Computed values

Crystal & Space group & Case & Theory & Result & experiment \\
\hline
Mg4SeTe3 & #156 & +1.5% biaxial strain in the (0001) plane, other dimensions held & HSE06@PBE & computed smallest direct gap 2.650 eV & - \\
Au3Cu5O4 & #5 & - & r²SCAN & mean electron effective mass 1.14 m_e & - \\
C54-TiSi2 & - & +2.25% biaxial strain in the (001) plane & PBE & density of states within about 0.2 eV of the Fermi level 0.372 states/eV per atom; energy relative to the unstrained cell 12.56 meV/atom; mean in-plane stress, positive in tension 6.173 GPa & - \\
CaSrTi2O6 & P4mm & +3% biaxial strain in the (001) plane & MACE-MPA-0 (machine-learned potential) & energy relative to the unstrained cell 18.36 meV/atom; mean in-plane stress, positive in tension 8.085 GPa & - \\
RuCoAl2 & #123 & +6.75% shear strain between [110] and [001] & r²SCAN & density of states within about 0.2 eV of the Fermi level 0.470 states/eV per atom; mean Fermi velocity 4.598 10⁵ m/s; energy relative to the unstrained cell 24.15 meV/atom; shear stress 9.334 GPa & - \\
stannite Cu2ZnSnSe4 & - & at 4 GPa & r²SCAN & lattice constant a 5.588 Å; lattice constant c 11.21 Å; density 5.947 g/cm³; mean distance to the nearest neighbour 2.394 Å & Cu2ZnSnSe4 (stannite, I-42m) at ambient pressure: a = 5.681, c = 11.34 Å (300 K), density = 5.67 g/cm³ (298 K) \\
MgCdZnS3 & #156 & - & PET-OMAD-S (machine-learned potential) & shear modulus (Hill average) 20.98 GPa; Young's modulus (Hill average) 56.60 GPa; elastic constant C11 95.04 GPa; elastic constant C12 47.56 GPa; elastic constant C13 41.99 GPa; elastic constant C33 109.0 GPa & - \\
MoReSe4 & - & ultrathin sheet, on the lattice of MoReS4 & LDA & work function 4.44 eV & - \\